[DFT (r2SCAN)] Ag2Be6ScAlO10 (space group P-3m1): mass per unit volume = 4.67 g/cc, E_compound − E_competing phases = 106 meV/atom, cohesive energy = 5.85 eV atom⁻¹
[DFT (r2SCAN)] aluminum sulfide (Al2S3) (space group Cc): mass per unit volume = 2.29 g/cc, cohesive energy = 4.45 eV atom⁻¹; vs experimental value: Al2S3 (P61): cohesive energy = 4.59 eV per atom (heats of formation); Al2S3 (hexagonal, P63mc): density = 2.37 g/cm³
[r²SCAN+rVV10] Al2WSiON4 (space group P3m1): mass per unit volume = 6.01 g/cc, E_compound − E_competing phases = 67 meV/atom, cohesive energy = 6.33 eV atom⁻¹
[r²SCAN+rVV10] YAgSnSe3 (space group P3m1): mass per unit volume = 6.06 g/cc, E_compound − E_competing phases = 46 meV/atom, cohesive energy = 4.25 eV atom⁻¹